Computed values

We ran HSE06 on the (010) facet of ruthenium sesquisilicide (space group Pbcn, no. 60) (terminated by Ru over 2 Si and Ru, from the bulk band edges) and found that its E_vac − E_CBM is 3.83 eV. We ran r2SCAN on the (031) facet of TaIr2Ge2 (space group Pnnm, no. 58) (terminated by Ir2Ge over Ta) and found that its mean tensile surface stress (τ11 + τ22)/2 is 3.2 N/m. We ran r2SCAN+U on the (001) facet of TiVO4 (space group C2/m, no. 12) (terminated by O over O and Ti) and found that its E_surf is 0.87 J/m2. We ran HSE06 on the C-B pair (C_Si–B_Si) in 3C-silicon carbide and found that its complex binding energy for p-type limit, EF = Ev (positive = bound) is 0.91 eV, its complex binding energy for EF = Ev + Eg/2 (positive = bound) is -0.06 eV, its complex binding energy for n-type limit, EF = Ec (positive = bound) is -0.06 eV and its complex binding energy for neutral pair from neutral constituents (positive = bound) is 0.47 eV. We ran HSE06 on a Sn antisite on the Ba site (Sn_Ba) in Ba6SnNb4O18 (space group R-3m, no. 166) (multiplicity 6, Wyckoff letter c, fractional position 0, 0, 0.09) and found that its (0/+2) charge transition level above the VBM is 1.89 eV and its (0/+2) charge transition level below the CBM is 2.88 eV. We ran HSE06 on the (100) facet of aluminum nitride (space group P4_2/mnm, no. 136) (terminated by AlN over AlN, from the bulk band edges) and found that its IP is 6.63 eV. As measured, AlN (P63mc) has an ionisation energy of 9.5 eV (air-exposed epitaxial film, unchanged after sputter and anneal, synchrotron ARUPS). We ran r2SCAN on the (0001) facet of shandite Co3InSnS2 (terminated by In over S and, on the other side, terminated by S over Co3Sn) and found that its averaged surface energy E_surf is 0.98 J/m2 and its mean direction-averaged surface stress (tensile positive) is 0.9 N/m. When a N antisite on the Ge site (N_Ge) in gamma-germanium nitride (space group Fd-3m, no. 227) (position 8a, x/a = 0.12, y/b = 0.12, z/c = 0.12) is calculated with r2SCAN with HSE06 band edges (remark: further charges may be stable), the (-1/+1) charge transition level above the VBM is 1.97 eV and the (-1/+1) charge transition level below the CBM is 1.47 eV.